DFT results

A surface Mo atom (bonded to O and 10 Mo, and to N of the adsorbate; 0.9 Å below the adsorbate-free surface's top heavy atom; one of 2 alike) beside the adsorbed product of the step Ti(NMe2)4 → Ti(NMe2)3* + NMe2* on p(2×1)-O/Mo(110) (0.5 ML, threefold hollow) (coverage 0.89 per nm²) was studied in r2SCAN+rVV10 (remark: the product may have lower forms), where its bond length Mo-O equals 2.17 Å, its shortest bond length Mo-Mo equals 2.57 Å, its longest bond length Mo-Mo equals 3.35 Å and its bond length Mo-N (to the adsorbate) equals 2.35 Å.